Calculated properties

Formula & System & Method & Remark & ⁶⁷Zn quadrupolar coupling constant C_Q [MHz] \\
\hline
InGaZnO$_4$ with an amorphous structure & Zn atom (bonded to 5 O; 2.51 Å from the defect) at interstitial H (charge +1; as a hydroxyl; nearest metals Ga at 2.4 Å, Zn at 2.5 Å, Zn at 2.7 Å, Zn at 2.8 Å and Ga at 3.0 Å) & HSE06 on r2SCAN geometries & such values missed their lab check; a learned potential made the glass & 27.8 \\